Ru$_{4}$AuAl$_{5}$(110) surface (P4/mmm), 8.6 Å thick film
functional: r2SCAN
specific surface energy: 2.07 J/m2

(100)-oriented Au2PrSi2 surface (I4/mmm), t_film = 8.5 Å
functional: MACE-MPA-0 (machine-learned potential)
specific surface energy: 1.01 J/m2

TlCdBr3 (Pnma), (001) surface, 22.8 Å film
functional: r²SCAN+SOC
remark: doubtful: it includes the strain energy of another functional's geometry
specific surface energy: 0.10 J/m2

K4OBr2 (I4/mmm), (100) surface, 10.2 Å film
functional: SevenNet-0 (machine-learned potential)
specific surface energy: 0.16 J/m2

AuCuNi$_{3}$Sn$_{2}$(010) surface (Cm), 5.9 Å thick film
functional: PET-OMat-S (machine-learned potential)
specific surface energy: 1.04 J/m2

MgNiSn$_{2}$(100) surface (Cmmm), 6.9 Å thick film
functional: r²SCAN+rVV10
remark: doubtful: it includes the strain energy of another functional's geometry
specific surface energy: 1.00 J/m2

Ir$_{4}$CoAl$_{5}$(110) surface (P4/mmm), 8.4 Å thick film
functional: HSE06
remark: doubtful: it includes the strain energy of another functional's geometry
specific surface energy: 2.32 J/m2

MgBeZnTe$_{3}$(11$\bar{2}$0) surface (P3m1), 10.6 Å thick film
functional: HISS+SOC
remark: doubtful: it includes the strain energy of another functional's geometry
specific surface energy: 0.29 J/m2